At the r²SCAN level, Nb6FeAs2 (P-62m) shows a shear modulus G of 83.9 GPa, an elastic modulus of 219 GPa, a Poisson's ratio of 0.31, a density ρ of 8.50 g/cm^3, a K of 189 GPa and a universal anisotropy of 0.02.
According to r²SCAN shifted to the HSE06 gap, SrBiF7 (P2_1/m) has an optical absorption edge at 1 μm⁻¹ (direct transitions only) of 4.54 eV, a calculated onset energy in excess of the band gap E_g of 0.29 eV, an optical absorption edge at 10 μm⁻¹ (direct transitions only) of 4.88 eV, a direct absorption coefficient at 589 nm of 0.00 per μm and a η_max of an ideal 0.5 μm thick solar cell (direct transitions only) of 0.0 %.
According to r²SCAN+rVV10, La6Sb2Te3Se (C2/m) has a formation enthalpy of -1.83 eV atom⁻¹.
According to r²SCAN+rVV10, Rb2Ag3Cl5 (C2/m) has a volume of 25.8 Å^3/atom.